{"compound": "CdHgSSe", "space_group": "No. 156", "method": "PET-OMat-S+D3(BJ) (machine-learned potential)", "volume per atom [Å³/atom]": 27.3}